Computed values

At the rev-vdW-DF2 level, atomic O on the N-terminated ε-TaN(10-11) surface (1.2 O atoms per nm², energetically preferred site) shows a vibrational frequency of O in the fixed host (lowest of three modes) of 232 cm⁻¹, a vibrational frequency of O in the fixed host (middle of three modes) of 443 cm⁻¹ and a vibrational frequency of O in the fixed host (highest of three modes) of 615 cm⁻¹.
According to rev-vdW-DF2, atomic O at the Si-terminated tetragonal MoSi2(112) surface (O adlayer at 9.7 at./nm² (8 at./cell), energetically preferred site of the most weakly held atom, rest of the layer still on the surface) (remark: the layer reconstructs the surface, and other reconstructions may be lower; metastable, as a structure with another adatom moved lies lower) has a vibrational frequency of O in the fixed host (lowest of three modes) of 253 cm⁻¹, a vibrational frequency of O in the fixed host (middle of three modes) of 592 cm⁻¹ and a vibrational frequency of O in the fixed host (highest of three modes) of 656 cm⁻¹.
According to rev-vdW-DF2, an adatom of oxygen on the Ti5Si3(0001) surface terminated by a mixed silicon–titanium layer (2.1 O atoms per nm², energetically preferred site) has a vibrational frequency of O in the fixed host (lowest of three modes) of 409 cm⁻¹, a vibrational frequency of O in the fixed host (middle of three modes) of 410 cm⁻¹ and a vibrational frequency of O in the fixed host (highest of three modes) of 428 cm⁻¹.
According to rev-vdW-DF2, subsurface interstitial O under the Pt(111) surface (the most weakly bound atom of an adsorbed layer of 10.6 O atoms/nm² (5 per cell), with the others left on the surface, most stable site 2.15 to 4.3 Å deep) (remark: the layer reconstructs the surface, and other reconstructions may be lower; a whole plane shifted sideways, so it may depend on the slab's size; metastable, as a structure with a displaced host atom lies lower) has a vibrational frequency of O in the fixed host (lowest of three modes) of 327 cm⁻¹, a vibrational frequency of O in the fixed host (middle of three modes) of 358 cm⁻¹ and a vibrational frequency of O in the fixed host (highest of three modes) of 427 cm⁻¹.